formula & space group & theory & remark & E$_{mix}$ (ref. AgF and NaF, both Fm$\bar{3}$m) [meV per atom] \\
\hline
Ag$_{3}$NaF$_{4}$ & #221 & PBE+D3(BJ) & doubtful: it includes the strain energy of another functional's geometry & 18.49 \\